Computed values

non-crystalline HfO2 carrying 6.7 OH per nm² of surface, N atom (in C6H18HfN3; bonded to 2 C and Hf, and to Hf of the surface) of the adsorbed product of the step O-H* + Hf(NMe2)4 → O-Hf(NMe2)3* + HNMe2, at a coverage of 0.84/nm² by HSE06 ΔSCF on r2SCAN+rVV10 geometries (remark: not checked against measurements; one small patch, and a learned potential made the glass; the product may have lower forms) -> core-level N 1s binding-energy shift (relative to N bonded to 2 C and Hf in gaseous Hf(NMe2)4) -0.55 eV
wurtzite AlN with Ca on 8.33% of the cation sites and Ge on 8.33% of the cation sites, stress-free, one quasi-random Al40Ca4Ge4N48 cell, single domain by r2SCAN+rVV10 (remark: this method missed its lab check) -> piezoelectric constant d33 6.0 pm/V, piezoelectric constant d31 -2.5 pm/V, piezoelectric constant d15 -3.7 pm/V, piezoelectric constant d33,f of a clamped film (along c) 4.33 pm/V
gas-phase dissociation MoCpH(CO)3⁻ (rearranged) → MoH(CO)3⁻ + Cp by ωB97M-V//ωB97X-D3(BJ) (remark: not checked against measurements; far from the other functionals) -> dissociation energy at 0 K 2.40 eV
InGaZnO4 in the amorphous phase, In atom (bonded to 5 O and 1 H; to 5 O without the defect; 1.97 Å from the defect) at interstitial H (charge -1; as H on metal; nearest metals Ga at 1.8 Å, In at 2.0 Å, Ga at 2.9 Å, In at 2.9 Å and In at 3.0 Å) by DFT (r2SCAN) (remark: such values missed their lab check, which had only other elements; a learned potential made the glass; usually not the lowest form at this charge) -> quadrupole coupling C_Q of ¹¹⁵In -223 MHz, field-gradient asymmetry η 0.43
gaseous SiMe3(OAc), name: (acetato)trimethylsilane by ωB97M-V//ωB97X-D3(BJ) (remark: not checked against measurements) -> vertical ionization energy 10.13 eV, adiabatic ionization energy 8.92 eV
electron-induced dipolar dissociation of gaseous HfCl2I into I⁻ and HfCl2⁺ by CCSD(T)//ωB97X-D3(BJ) (remark: not checked against measurements) -> thermochemical threshold energy at 0 K 8.23 eV
single W adatom on fluorinated α-Al2O3(0001), with 15.3 bridging F per nm², unreacted with the surface by r2SCAN+rVV10 (remark: this method missed its lab check) -> binding energy against the free atom (positive if bound) 0.17 eV
amorphous indium gallium zinc oxide with an atomic ratio of In:Ga:Zn = 3:1:1, In atom (neighbours O at 2.04, 2.06, 2.11 and 2.18 Å; nearest metal Ga at 3.06 Å; 2.29 Å from the defect) at an O vacancy (charge +1; the missing O was bonded to 2 In, 1 Ga and 1 Zn; nearest metals Ga at 1.6 Å, In at 2.2 Å, In at 2.3 Å, Zn at 2.6 Å and Ga at 3.2 Å) by LAK on r2SCAN geometries (remark: a learned potential made the glass; the structure isn't a minimum in HSE06; it may ionize in a larger cell; this form is never the stable one in HSE06) -> net s spin on the atom (in its PAW sphere) 0.006 electrons, net p spin on the atom (in its PAW sphere) 0.000 electrons, net d spin on the atom (in its PAW sphere) 0.003 electrons
antipolar orthorhombic (Pbca) Hf0.5Zr0.5O2 with Ge on 18.8% of the cation sites, stress-free, one quasi-random Hf13Zr13Ge6O64 cell by r2SCAN+rVV10 -> effective coordination number of O 3.0, mean bond length of O 2.071 Å
lone palladium atom on a free-standing one-layer 1T-SnS2 membrane with two S vacancies, one in each face and as near each other as possible by RPBE on r2SCAN+rVV10 geometries (remark: not checked against measurements) -> barrier to pass through the sheet from where it lands 1.39 eV
amorphous oxide of Ga and Zn in the atomic ratio 1:1, O atom (bonded to 2 Ga and 1 Zn; 3.10 Å from the defect) at an O vacancy holding two H (charge 0; as two H on metals; the missing O was bonded to 2 Ga and 2 Zn; nearest metals Ga at 1.9 Å, Zn at 2.3 Å, Zn at 2.7 Å, Zn at 3.0 Å and Ga at 3.0 Å) by DFT (r2SCAN) (remark: such values missed their lab check; a learned potential made the glass) -> quadrupole coupling C_Q of ¹⁷O 6.28 MHz, field-gradient asymmetry η 0.74
amorphous oxide of In and Ga in the atomic ratio 1:1, H atom (neighbours In at 1.85 Å (which has 4 O), In at 1.94 Å (4 O); nearest O at 2.70 and 2.71 Å) at an O vacancy holding one H (charge 0; as H on metal; the missing O was bonded to 3 In; nearest metals In at 1.9 Å, In at 2.1 Å, Ga at 3.2 Å, In at 3.3 Å and In at 3.5 Å) by LAK on r2SCAN geometries (remark: not checked against measurements; a learned potential made the glass; it may ionize in a larger cell; this form is never the stable one in HSE06) -> isotropic ¹H hyperfine coupling 6.2 MHz, principal ¹H hyperfine value (smallest in size) 5.2 MHz, principal ¹H hyperfine value (middle in size) 5.6 MHz, principal ¹H hyperfine value (largest in size) 7.7 MHz
reaction SiN(CH3)2* + H* → HN(CH3)2* + Si* on Si-terminated MnP-type RhSi(011) (axes b < a < c) by r2SCAN+rVV10//rev-vdW-DF2 (remark: the same calculation in rev-vdW-DF2 missed its lab check; only an estimate, as no saddle converged) -> activation barrier from the separately adsorbed reactants 0.81 eV
intermediate 1 for HF-assisted Si-N hydrolysis of SiF3-N(SiH3)2 (Si3N4 cluster model) in water, 3 further explicit waters, etchant at 1 mol/L, associative path; at this point: adduct by ωB97M-V/SMD//B3LYP-D4 -> Si-N Wiberg bond order (bond to the leaving group) 0.76, intrinsic atomic orbital charge on the central Si 1.99 e, intrinsic atomic orbital charge on the leaving N -1.33 e
clean (110) surface of NiAl, N atom (bonded to H, N and C) of intact adsorbed benzotriazole, at a coverage of 1.08/nm² by RPBE ΔSCF on r2SCAN+rVV10 geometries (remark: not checked against measurements) -> core-level N 1s binding-energy shift (relative to N bonded to H, C and N in gaseous benzotriazole, after adding the adsorbate-free surface's work function) -1.17 eV
w-AlN:La with La at 8.33% of cation sites, filling adjacent (0001) cation layers successively, free of stress, Al44La4N48 per cell, easiest unconstrained route found for 180° polarization switching in 48 formula units by DFT-LDA (remark: not checked against measurements) -> switching barrier 73.1 meV per formula unit